DFT results

## c-BN, Ti in an interstitial position, charge state 0, 1×10²⁰ defects per cm³
PBEsol (partly with r2SCAN force constants) + T-matrix and Boltzmann transport results
remark: the same calculation in r2SCAN missed its lab check; from a small supercell, whose images affect the defect strongly
reduction of the lattice thermal conductivity at 300 K: 67 %
added thermal resistivity at 300 K: 2.4 m K/kW

## diamond cubic Si, substitutional I, net charge +2, 1 unpaired e⁻, 1E20 defects/cc, free-carrier scattering omitted
r2SCAN + T-matrix and Boltzmann transport results
remark: this method missed its lab check on dopants that give free carriers; leaves out scattering by the defect's spin or reorientation
reduction of the lattice thermal conductivity at 300 K: 67 %
added thermal resistivity at 300 K: 12 m K/kW

## ZnInGaO4 [R3m], Co on Zn's site, ordered model, charge +1, 4 unpaired electrons, no free-carrier scattering, 1e20 defects/cm³, averaged over directions
r2SCAN + T-matrix and Boltzmann transport results
remark: this method missed its lab check on dopants that give free carriers; the defect's scattering is probably a little low; leaves out scattering by the defect's spin or reorientation; the change in the bonds probably reaches beyond the atoms calculated; the real, disordered material conducts heat much less well; probably a little high, from the phonon mesh
reduction of the lattice thermal conductivity at 300 K: 6.8 %
added thermal resistivity at 300 K: 3.0 m K/kW

## zinc-blende BP [F-43m], interstitial Mo, neutral, 1e20 defects/cm³
r2SCAN + T-matrix and Boltzmann transport results
remark: this method missed its lab check; may not be converged in the phonon mesh; rough, as an atom is too loosely held to be harmonic
reduction of the lattice thermal conductivity at 300 K: 85 %
added thermal resistivity at 300 K: 12 m K/kW